Simulation summary

compound; space group; method; result
NiRuSe4 (nickel ruthenium selenide); P2_1/c, monoclinic; DFT (r2SCAN); "second-order elastic constant C11 229 GPa; second-order elastic constant C12 36.0 GPa; second-order elastic constant C13 37.5 GPa; second-order elastic constant C22 243 GPa; second-order elastic constant C23 50.2 GPa; second-order elastic constant C33 236 GPa"
MnMo2S4 (manganese molybdenum sulfide); C2/m, monoclinic; DFT (r2SCAN); separation of the two highest valence bands in the VBM spin channel 0.01 eV